Simulation summary

Formula & Space group & Method & Result \\
\hline
cubic distrontium silicide & - & PBEsol & shear modulus (VRH average) 18.22 GPa; isotropic Young's modulus in the Voigt–Reuss–Hill (VRH) scheme 45.72 GPa; C11 67.26 GPa; C12 12.95 GPa; C44 13.88 GPa \\
ordered Hf₀.₇₅Zr₀.₂₅O₂ & P2/m & SevenNet-0+D3(BJ) (machine-learned potential) & shear modulus (VRH average) 89.28 GPa; isotropic Young's modulus in the Voigt–Reuss–Hill (VRH) scheme 232.9 GPa; Poisson's ratio (Voigt–Reuss–Hill average) 0.304; polycrystalline longitudinal sound velocity 6.210 km s⁻¹; aggregate shear-wave velocity VS 3.294 km s⁻¹; Debye temperature derived from elastic moduli 469.9 K \\